| crystal | case | method | remark | C_Q (e²qQ/h) of ⁶⁷Zn [MHz] |
|---|---|---|---|---|
| amorphous InGaZnO4 of low density (4.75 g/cm³) | Zn atom (bonded to 4 O at 1.84 to 2.46 Å), defect-free, quenched sample 3 | r2SCAN with semicore states | such values missed their lab check; a learned potential made the glass; the sign means little, as η is near 1 | -44.4 |